Simulation summary

| Crystal | System | Method | Remark | Thermochemical threshold energy at 0 K [eV] |
|---|---|---|---|---|
| gas-phase ion-pair formation e⁻ + Se(tBu)Cl → Se(tBu)⁺ + Cl⁻ + e⁻ | - | r2SCAN-D4//ωB97X-D3(BJ) | not checked against measurements | 7.51 |
| gas-phase dissociative electron attachment e⁻ + RuCpMe(CO)2 → RuMe(CO)2 + Cp⁻ | - | PBE0-D3(BJ)//ωB97X-D3(BJ) | not checked against measurements | 2.37 |
| gas-phase dissociative ionization e⁻ + SnCl4(py) → SnCl4⁺ + pyridine + 2 e⁻ | py: pyridine | r2SCAN-D4//ωB97X-D3(BJ) | not checked against measurements | 11.71 |
| gas-phase dissociative electron attachment e⁻ + GaMe2(SH) → GaMe(SH) + CH3⁻ | - | CCSD(T)//ωB97X-D3(BJ) | not checked against measurements | 3.17 |
| the gas-phase dissociative electron attachment e⁻ + Ti(MeCp)Br3 → Ti(MeCp)Br2⁻ + Br | - | ωB97M-V//ωB97X-D3(BJ) | not checked against measurements; far from the other functionals | 0.96 |
| gas-phase dissociative ionization e⁻ + SiH3(vinyl) → SiH2(vinyl) + H⁺ + 2 e⁻ | - | CCSD(T)//ωB97X-D3(BJ) | not checked against measurements | 17.44 |
| the gas-phase ion-pair formation e⁻ + TaHCl4 → TaHCl3⁺ + Cl⁻ + e⁻ | - | r2SCAN-D4//ωB97X-D3(BJ) | not checked against measurements | 7.82 |
| dipolar dissociation (DD) channel e⁻ + MnF3 → F⁻ + [MnF2]⁺ + e⁻ (gas phase) | - | r2SCAN-D4//ωB97X-D3(BJ) | not checked against measurements | 10.99 |
| gas-phase ion-pair formation e⁻ + GaMe2(iBu) → GaMe(iBu)⁺ + CH3⁻ + e⁻ | - | B2GP-PLYP-D3(BJ)//ωB97X-D3(BJ) | not checked against measurements | 8.82 |
| gas-phase dissociative ionization e⁻ + CuCp(N2) → CuCp + N2⁺ + 2 e⁻ | - | r2SCAN-D4//ωB97X-D3(BJ) | not checked against measurements | 17.17 |
| gas-phase dissociative ionization e⁻ + Mo(PhEt)(CO)3 → Mo(CO)3 + PhEt⁺ + 2 e⁻ | PhEt: ethylbenzene | B2GP-PLYP-D3(BJ)//ωB97X-D3(BJ) | not checked against measurements | 11.70 |
| reaction CFClBr(g) + e⁻ → CFCl⁺(g) + Br(g) + 2e⁻ | - | CCSD(T)//ωB97X-D3(BJ) | not checked against measurements | 11.93 |